Computed values

Task: estimate the HISS + one-dimensional multiphonon theory with HSE06 coupling result for the O(i)–Hf(In) complex in InGaZnO4 (IGZO) (No. 10) (with its cations ordered, on the In site with 6 O neighbours at a mean 2.19 Å, net spin 1 μB at charge 0 and 0 μB at charge -1) (remark: one charge is never the lowest (negative U); other routes probably dominate; such values missed their lab check badly, and real capture can be far faster).
Answer: electron-capture cross section of the 0 charge state at room temperature, direct multiphonon process 2.3e-18 cm² and hole-capture cross section of the -1 charge state at room temperature, direct multiphonon process 4e-19 cm²

Task: estimate the TASK result for an O vacancy near the interface of amorphous La2O3 on amorphous SiO2 (4.9 Å into the amorphous La2O3 from interface 1, at a site bonded to 4 La) (remark: one site in one model; the glass itself may hold the carrier; includes a wider rearrangement of the stack; the carrier is trapped on other atoms nearby; not converged with the cell's size; the same calculation in HSE06 missed its lab check).
Answer: thermodynamic charge-state transition energy (0/-1) measured from the valence band top of amorphous La2O3 4.14 eV and thermodynamic charge-state transition energy (-1/-2) measured from the valence band top of amorphous La2O3 4.32 eV

Q: What does hybrid DFT (HSE06) give for Ag(Si) in 4H-silicon carbide (4H polytype, charge +1, spin 1, on the hexagonal site of Si, about C1 symmetry, nucleus: Si with 4 C at 1.85 to 1.89 Å, 1.85 Å from the atom with the most spin)?
A: The net spin within the atom's Voronoi cell is 0.011 electrons, the l = 0 projected spin population in the atom's PAW sphere is -0.002 electrons, the site-projected net spin of p character (PAW sphere) is -0.005 electrons and the atomic d spin population ρd (PAW sphere) is 0.010 electrons.

Q: What does r2SCAN + harmonic transition-state theory give for interstitial fluorine (F(i)) diffusion in Mo2C (dimolybdenum carbide) (No. 60) (in the slowest direction, along [100]) (remark: not checked against measurements)?
A: The log₁₀[D(100 °C)/(m² s⁻¹)] is -33.2, the log₁₀[D(400 °C)/(m² s⁻¹)] is -21.6, the log₁₀[D(800 °C)/(m² s⁻¹)] is -16.2, the activation energy for diffusion from the Arrhenius slope at 400 °C is 1.93 eV and the log₁₀ of the diffusivity prefactor in m²/s at 400 °C is -7.1.

Task: estimate the PBEsol on r2SCAN geometries result for an Ga atom occupying an Ru site in amorphous Ru50Ti50 (mean over sites) (remark: not checked against measurements; a learned potential made the glass; sites were chosen for an easy hop of the host's atom).
Answer: solute–vacancy binding energy for an adjacent Ru vacancy (positive = attraction) -0.07 eV and hopping barrier to a neighbouring vacant Ru site 0.45 eV

Task: estimate the rev-vdW-DF2 result for cyclo[CH2CH2CH2CH2CH2CH2CH2CH]* on Ir(100).
Answer: minimum adsorbate–surface C–Ir distance 2.14 Å, minimum adsorbate–surface H–Ir distance 1.93 Å, d_max(C-C) within the adsorbate 1.54 Å and intra-adsorbate C–H bond length 1.17 Å

Q: What does PBEsol ΔSCF on r2SCAN+rVV10 geometries give for a C atom (in C5H16NSi, which has no bond to the surface; bonded to 3 H and N; C-N 1.49 Å) of reacted SiMe3(NMe2) (turned into C5H16NSi (with H from the slab, with no bond to the surface)) on amorphous Ta2O5 surface with OH at an areal density of 4.7 nm⁻² (coverage 0.79 per nm²) (remark: not checked against measurements; one small patch, and a learned potential made the glass; the surface is metastable, as it has a lower form; other products may be lower)?
A: The XPS chemical shift of C 1s with respect to C bonded to 3 H and one N in gaseous (dimethylamino)trimethylsilane is -0.20 eV.

Task: estimate the HISS result for O_i near the o-Hf0.5Zr0.5O2(100)/a-SiO2 interface (1.3 Å into the amorphous SiO2 from interface 1, bonded to 1 O + 1 Si at charge 0, bonded to 1 Hf + 1 Si at charge -2, Fermi level at the VBM of orthorhombic Hf0.5Zr0.5O2, against O2 molecules) (remark: one site in one model; not checked against measurements).
Answer: E^f (q = 0) 0.84 eV, E^f (q = -1) 4.31 eV and E^f (q = -2) 6.48 eV